DFT results

Compound & Symmetry & Case & Method & Remark & Result & lab value \\
\hline
LaBiMgTiO6 & R3, No. 146 & - & DFT-r2SCAN & - & V/N 12.5 Å^3/atom & - \\
Tl3TaO4 & P63, No. 173 & - & DFT-r2SCAN & - & bulk modulus 6 GPa & - \\
MnTa3Se6 & P6322, No. 182 & - & r2SCAN+rVV10 & - & magnetization M 0.44 μB per atom & - \\
Li6TeS2 & P3112 & - & DD-RSH-CAM & - & calculated band gap energy E_g from DD-RSH-CAM 4.34 eV & - \\
Ba2Zr2CdAl7 & P-3m1, No. 164 & - & DFT-r2SCAN & - & heat of formation -0.35 eV/atom & - \\
Y2Si2O7 & P41212, No. 92 & - & DFT-HSE06 & - & heat of formation -3.36 eV/atom & - \\
HfTi3C4 & R-3m, No. 166 & - & DFT-r2SCAN & - & heat of formation -0.97 eV/atom & - \\
Pb2MgSe3 & P21/m, No. 11 & - & r2SCAN+rVV10 & - & V/N 26.1 Å^3/atom & - \\
Ti5Ge4 & Pnma & (010) surface & DFT-r2SCAN & - & vacuum work function 4.97 eV & - \\
ThPtGe(110) & F-43m, No. 216 & - & DFT-r2SCAN & - & specific surface energy 1.46 J/m2 & - \\
Hf3GeSi5 & Cmcm & - & DFT-r2SCAN & - & magnetization M 0.00 μB per atom & - \\
ZnGa2SiN4 & Pmn21, No. 31 & - & DFT-r2SCAN & - & heat of formation -0.81 eV/atom & - \\
Th2Pa2O9 & P-3m1 & (01-12) surface & DFT-r2SCAN & - & specific surface energy 1.03 J/m2 & - \\
monoclinic ZrO2 & - & interstitial He & DFT-r2SCAN & - & He-induced change in net cell magnetic moment (one atom added) 0.00 μ_B & - \\
Be2TeSe & I-42d & - & HSE06 with spin-orbit coupling where it matters, at 300 K & - & HSE06 density-of-states hole mass m_dh 0.54 m_0 & - \\
PbCu7Mn4AlGe3Se16 & P1, No. 1 & - & DFT-r2SCAN & - & ρ_calc 5.33 g/cm³; formation energy ΔE_cp relative to the most competing phases 50 meV per atom; E_coh 3.58 eV/atom & - \\
Hg2SiS4 & I-42m, No. 121 & - & HSE06+D3 & - & calculated minimum direct band gap 2.36 eV; calculated E_g (with SOC) 2.06 eV; ρ_calc 5.68 g/cm³; formation energy ΔE_cp relative to the most competing phases 103 meV per atom & - \\
Be8Ge8BiP15(100) & P1, No. 1 & - & DFT-r2SCAN & may be polar & specific surface energy 1.09 J/m2 & - \\
Ho3Er3Ta4B20 & Cmmm & - & r2SCAN+rVV10 & - & ρ_calc 10.32 g/cm³; formation energy ΔE_cp relative to the most competing phases 34 meV per atom; Fermi-level density of states 0.14 per eV per atom & - \\
Cd6Te5S(22-1) & Cm, No. 8 & - & r2SCAN+rVV10 & - & specific surface energy 0.48 J/m2 & - \\
CoNi3As8(10-11) & R-3, No. 148 & - & the study of adsorption in HSE06+D4 (starting from r2SCAN's structures) & on one of two sides that nearly tie & HSE06+D4 adsorption energy of chlorine -0.87 eV & - \\
Cd2Zn4(NH2)3F9 & Pmn21, No. 31 & - & derived from HSE06, and from the study of self-trapping (r2SCAN, with the carrier's self-interaction removed), with any spin-orbit correction & - & calculated band gap (including any spin-orbit correction) minus the self-trapped hole level depth 2.11 eV & - \\
Co3B & I4/mcm & - & DFT-r2SCAN & - & ρ_calc 8.43 g/cm³; formation energy ΔE_cp relative to the most competing phases 77 meV per atom; E_coh 5.16 eV/atom; Fermi-level density of states 0.72 per eV per atom & Co3B (orthorhombic, Pnma): density 8.13 g/cm³ \\
MnF2 & Fm-3m, No. 225 & - & DFT-HSE06 & - & calculated minimum direct band gap 5.31 eV & MnF2 (rutile, P42/mnm): band gap 9.0 eV \\